First-principles data

With r2SCAN molecular dynamics, we obtain for one impact of a neutral 50 eV Ar atom on amorphous SiO2 with 1.4 free OH per nm² (incident at 75° from the normal, on a line that passes 1.09 Å from O 0.7 Å below the top and 0.87 Å from Si 1.7 Å below the top, slab at 0 K) (remark: not checked against measurements; one trajectory, not a mean; a learned potential made the glass) a count of broken slab bonds among the remaining atoms after relaxation of 1 and a new-bond count of the slab between retained atoms, after relaxing of 2.